DFT results

r2SCAN+rVV10 gives AlEt3 adsorbed on hydroxylated monoclinic HfO2(001), with 7.6 bridging OH per nm² (coverage 0.95 per nm², intact) a net Bader charge on the adsorbate of 0.07 e and a vacuum level shift on adsorption of 0.28 eV.
PBEsol predicts that Ir-substituted Al(111) with 25% Ir in the first atomic layer (remark: the added element's arrangement is assumed) has a work function of 4.18 eV.